Crystal, Symmetry, System, Theory, Result, measured
cadmium beryllium telluride (CdBeTe2), I-42d, temperature: 300, hybrid DFT (HSE06), "κph at 300 K along the most thermally conductive direction, from the BTE at the HSE06 level 7.41 W/m-K; directionally averaged lattice thermal conductivity κL of the isotopically pure crystal at 300 K from the HSE06 phonon BTE 7.29 W/m-K; four-phonon scattering fraction for heat-carrying phonons at 300 K (BTE, HSE06) 11.0 %; phonon MFP at 50% of cumulative κL at 300 K from the HSE06 Boltzmann transport equation 168.1 nm; HSE06 lattice thermal conductivity in the a direction at 300 K from the phonon BTE 7.41 W/m-K; κL along b at 300 K (BTE, HSE06) 7.41 W/m-K", -
TaSbO4, I4_1/amd, -, r2SCAN+rVV10, density 6.83 g/cm^3; energy relative to competing phases 351 meV per atom; cohesive energy (E_coh) 5.87 eV per atom, "TaSbO4 (stibiotantalite, Pna21): density 7.46 g/cm³"
PdTeCl2, P-1, -, r2SCAN+rVV10, average volume per atom 24.2 Å3/atom, -
NiNbO4, I41md, (100) surface, DFT (r2SCAN), E_vac − E_VBM 7.37 eV, -